With r2SCAN, we obtain for Fe on Ga's site next to Si on Ga's site in wurtzite GaN in P63mc (charge 0, C1 symmetry, local vibrational mode: the 4th highest of 8, mainly a stretch of N-Si) (remark: may lie within the host's longitudinal optical band) a share of the mode's kinetic energy (on an N 1.79 Å from the defect's Si) of 0.52 and a share of the mode's kinetic energy (on the defect's Si) of 0.17. Calculations on the O-P pair (O_C–P_Si) in 4H-SiC (4H polytype, charge +2, Cs symmetry, local vibrational mode: the only one, mostly of atoms other than the defect's P and O, in a phonon gap) with r2SCAN yield a share of the mode's kinetic energy (on a C 1.79 Å from the defect's P, the higher in share of 2 such) of 0.28, a share of the mode's kinetic energy (on a nearby C, the higher in share of 2 such) of 0.14, a share of the mode's kinetic energy (on a nearby C, the lower in share of 2 such) of 0.10 and a share of the mode's kinetic energy (on a C 1.79 Å from the defect's P, the lower in share of 2 such) of 0.09. Calculations on the Si-Ta pair (Si_Hf–Ta_Hf) in HfO2 in Pca21 (charge +1, C1 symmetry, local vibrational mode: the 2nd highest of 3, mainly a stretch of O-Si) with r2SCAN (remark: the structure may be metastable in r2SCAN) yield a share of the mode's kinetic energy (on an O 1.65 Å from the defect's Si) of 0.47, a share of the mode's kinetic energy (on an O 1.67 Å from the defect's Si) of 0.26, a share of the mode's kinetic energy (on the defect's Si) of 0.15 and a share of the mode's kinetic energy (on an O 1.70 Å from the defect's Si) of 0.04. Calculations on the Si-Sn pair (Si_Zn–Sn_Zn) in wurtzite ZnO in P63mc (charge +2, Cs symmetry, local vibrational mode: the 5th highest of 6, mostly of atoms other than the defect's Si, in a phonon gap) with r2SCAN yield a share of the mode's kinetic energy (on an O 1.66 Å from the defect's Si, the higher in share of 2 such) of 0.34, a share of the mode's kinetic energy (on an O 1.66 Å from the defect's Si, the lower in share of 2 such) of 0.29 and a share of the mode's kinetic energy (on an O 1.67 Å from the defect's Si) of 0.27. Calculations on C on P's site next to P on In's site in zinc-blende InP in F-43m (charge -1, C3v symmetry, local vibrational mode: the 4th highest of 6, in a phonon gap) with r2SCAN yield a share of the mode's kinetic energy (on the defect's P) of 0.26, a share of the mode's kinetic energy (on a P 2.69 Å from the defect's P, the highest in share of 3 such) of 0.16, a share of the mode's kinetic energy (on a P 2.69 Å from the defect's P, the 2nd highest in share of 3 such) of 0.15, a share of the mode's kinetic energy (on a P 2.69 Å from the defect's P, the 3rd highest in share of 3 such) of 0.15, a share of the mode's kinetic energy (on the defect's C) of 0.05 and a share of the mode's kinetic energy (on an In 2.34 Å from the defect's C, the highest in share of 3 such) of 0.03. Calculations on the Nb-O pair (Nb_W–O_Se) in 2H-WSe2 (2H polytype, at the measured lattice, charge -1, Cs symmetry, local vibrational mode: the 4th highest of 5, mostly of atoms other than the defect's O) with r2SCAN (remark: may lie within the host's longitudinal optical band) yield a share of the mode's kinetic energy (on a Nb 2.11 Å from the defect's O) of 0.41, a share of the mode's kinetic energy (on a nearby Se, the highest in share of 3 such) of 0.11, a share of the mode's kinetic energy (on a nearby Se, the 2nd highest in share of 3 such) of 0.04 and a share of the mode's kinetic energy (on a nearby Se, the 3rd highest in share of 3 such) of 0.04. With r2SCAN, we obtain for interstitial B in BN in F-43m (charge -1, Cs but nearly C2v symmetry, local vibrational mode: the 3rd highest of 3) a share of the mode's kinetic energy (on the defect's B) of 0.52, a share of the mode's kinetic energy (on a B 1.52 Å from the defect's B, the higher in share of 2 such) of 0.23, a share of the mode's kinetic energy (on a B 1.52 Å from the defect's B, the lower in share of 2 such) of 0.23 and an angle of the motion from a ⟨110⟩ direction (for the defect's B) of 2 degrees. Calculations on C on O's site next to Ga on Hf's site in HfZrO4 in Pc (polar orthorhombic phase, Hf and Zr in alternate (001) planes, charge +3, at a 3-fold site of O, C1 symmetry, local vibrational mode: the 3rd highest of 4) with r2SCAN (remark: the structure may be metastable in r2SCAN) yield a share of the mode's kinetic energy (on the defect's C) of 0.62, a share of the mode's kinetic energy (on an O 1.43 Å from the defect's C) of 0.15, a share of the mode's kinetic energy (on an O 1.44 Å from the defect's C) of 0.08 and a share of the mode's kinetic energy (on an O 1.40 Å from the defect's C) of 0.07. Calculations on Si on Ge's site next to Si on Ge's site in alpha-quartz GeO2 in P3121 (charge 0, C1 symmetry, local vibrational mode: the 11th highest of 16, in a phonon gap) with r2SCAN (remark: may lie within the host's longitudinal optical band) yield a share of the mode's kinetic energy (on one of the defect's two Si) of 0.30, a share of the mode's kinetic energy (on an O 1.62 Å from the defect's Si, the higher in share of 2 such) of 0.18, a share of the mode's kinetic energy (on an O 1.62 Å from the defect's Si, the lower in share of 2 such) of 0.13, a share of the mode's kinetic energy (on a nearby Ge, the higher in share of 2 such) of 0.10, a share of the mode's kinetic energy (on a nearby Ge, the lower in share of 2 such) of 0.08 and a share of the mode's kinetic energy (on the other of the defect's two Si) of 0.04. With r2SCAN, we obtain for the Ge-Mg pair (Ge_Si–Mg_Si) in β-Si3N4 in P63/m (charge -1, Cs symmetry, local vibrational mode: the highest of 2, mostly of atoms other than the defect's Mg) a share of the mode's kinetic energy (on an N 1.91 Å from the defect's Mg) of 0.41 and a share of the mode's kinetic energy (on an N 1.92 Å from the defect's Mg) of 0.33. With r2SCAN, we obtain for N on O's site next to Ti on Zr's site in monoclinic ZrO2 in P21/c (charge +4, at a 3-fold site of O, C1 symmetry, local vibrational mode: the highest of 2, mainly a stretch of O-N) a share of the mode's kinetic energy (on the defect's N) of 0.60, a share of the mode's kinetic energy (on an O 1.34 Å from the defect's N) of 0.31 and a share of the mode's kinetic energy (on an O 1.39 Å from the defect's N) of 0.08. With r2SCAN, we obtain for the Ge-Si pair (Ge_Y–Si_Y) in bixbyite Y2O3 (charge -2, C1 symmetry, local vibrational mode: the 2nd highest of 3, mainly a stretch of O-Si) a share of the mode's kinetic energy (on an O 1.69 Å from the defect's Si) of 0.51, a share of the mode's kinetic energy (on the defect's Si) of 0.37, a share of the mode's kinetic energy (on an O 1.70 Å from the defect's Si) of 0.05 and an angle of the motion from a ⟨110⟩ direction (for the defect's Si) of 17 degrees. With r2SCAN, we obtain for the K-H pair (K_Sn–H_i) in romarchite (SnO) (charge 0, C1 but nearly Cs symmetry, local vibrational mode: the 3rd highest of 3, a bend or wag of H across its bond to O) (remark: the structure may be metastable in r2SCAN) a share of the mode's kinetic energy (on the defect's H) of 0.95, a share of the mode's kinetic energy (on an O 0.98 Å from the defect's H) of 0.03 and an angle of the motion from the c axis (for the defect's H) of 49 degrees. With r2SCAN, we obtain for the H-H pair (H_i–H_i) in cubic Sc2O3 (charge 0, C1 symmetry, local vibrational mode: the 4th highest of 4, mainly a rattling of the whole H2 molecule) (remark: the structure may be metastable in r2SCAN) a share of the mode's kinetic energy (on the other of the defect's two H) of 0.64, a share of the mode's kinetic energy (on one of the defect's two H) of 0.15 and an angle of the motion from a ⟨110⟩ direction (for the other of the defect's two H) of 10 degrees. Calculations on Al on In's site in bixbyite In2O3 in Ia-3 (charge 0, S6 symmetry, local vibrational mode: the only one, in a phonon gap) with r2SCAN yield a share of the mode's kinetic energy (on the defect's Al) of 0.34, a share of the mode's kinetic energy (on an O 1.98 Å from the defect's Al, the highest in share of 6 such) of 0.02, a share of the mode's kinetic energy (on an O 1.98 Å from the defect's Al, the 2nd highest in share of 6 such) of 0.02, a share of the mode's kinetic energy (on an O 1.98 Å from the defect's Al, the 3rd highest in share of 6 such) of 0.02, a share of the mode's kinetic energy (on an O 1.98 Å from the defect's Al, the 4th highest in share of 6 such) of 0.02 and a share of the mode's kinetic energy (on an O 1.98 Å from the defect's Al, the 5th highest in share of 6 such) of 0.02. With r2SCAN, we obtain for the F-O pair (F_S–O_S) in 2H-MoS2 in P63/mmc (2H polytype, at the measured lattice, charge 0, Cs symmetry, local vibrational mode: the 2nd highest of 4) a share of the mode's kinetic energy (on the defect's O) of 0.88, a share of the mode's kinetic energy (on a Mo 2.05 Å from the defect's O) of 0.05, a share of the mode's kinetic energy (on a Mo 2.04 Å from the defect's O) of 0.04 and an angle of the motion from the c axis (for the defect's O) of 88 degrees. Calculations on O incorporated on the As sublattice (O_As) in B3 AlAs (charge -1, Cs symmetry, local vibrational mode: the 6th highest of 8, in a phonon gap) with r2SCAN yield a share of the mode's kinetic energy (on the defect's O) of 0.43, a share of the mode's kinetic energy (on a nearby As, the higher in share of 2 such) of 0.06, a share of the mode's kinetic energy (on a nearby As, the lower in share of 2 such) of 0.06, a share of the mode's kinetic energy (on an Al 1.85 Å from the defect's O, the higher in share of 2 such) of 0.04, a share of the mode's kinetic energy (on an Al 1.85 Å from the defect's O, the lower in share of 2 such) of 0.04 and an angle of the motion from a ⟨110⟩ direction (for the defect's O) of 5 degrees. Calculations on Si on Ga's site next to Zn on Ga's site in β-Ga2O3 in C2/m (charge +1, at a 4-fold site of Ga, C1 symmetry, local vibrational mode: the 3rd highest of 4, mainly a stretch of O-Si) with r2SCAN yield a share of the mode's kinetic energy (on an O 1.66 Å from the defect's Si) of 0.52, a share of the mode's kinetic energy (on the defect's Si) of 0.28, a share of the mode's kinetic energy (on an O 1.62 Å from the defect's Si) of 0.04 and a share of the mode's kinetic energy (on an O 1.67 Å from the defect's Si) of 0.03.